First-principles data

1. pristine Al(111) after an uptake of 3.6 Cl atoms nm⁻², recoil ejection of AlCl from the surface, kick along the outward normal to the group fragment of 1 Al and 1 Cl as a whole with ligands that it shared with its neighbours, which has 8 Al-Al and 1 Cl-Al bonds to the surface and whose Al lies 3.55 Å below the highest atom, 0.83 nm² cell at 0 K: r2SCAN molecular dynamics (remark: this method missed its lab check on differences between elements' cohesive energies; the threshold for a recoil of one of its atoms alone could be quite different) threshold recoil energy E$_{th}$ 3.80 eV, threshold recoil energy / frozen-atom removal energy 1.05
2. rearranged amorphous InGaZnO$_{4}$ with OH, then modified by replacing OH with Br (1.7 per nm²), recoil ejection of Br from the surface, Br bonded to 1 surface Ga atom and 0.85 Å lower than the highest atom, initial velocity along the outward normal, 1.16 nm² supercell, T = 0 K: r2SCAN molecular dynamics (remark: not checked against measurements; a learned potential made the glass) threshold recoil energy E$_{th}$ 4.93 eV, threshold recoil energy / frozen-atom removal energy 1.23